Calculated properties

SrPdZnGe2 (#119) by r2SCAN -> N(E) within ~0.4 eV of EF 0.317 states/eV per atom